DFT results

Compound  Space group  Theory  Result
orthorhombic S₂Si  -  HSE06  calculated smallest direct gap 4.134 eV
NaCuTaNbO6  R3  LDA  elastic constant C33 262.0 GPa; elastic constant C44 57.87 GPa; Poisson's ratio (Hill average) 0.363; longitudinal speed of sound in a polycrystal 6.349 km/s; transverse speed of sound in a polycrystal 2.942 km/s; elastic Debye temperature 444.2 K